DFT results

When the reaction SiI2CH3* → SiICH3* + I* on Si/Ti-terminated C54-TiSi2(131) (axes a < b < c) is calculated with r2SCAN+rVV10//rev-vdW-DF2 (remark: not checked against measurements), the energy of reaction with all species adsorbed separately is -0.30 eV.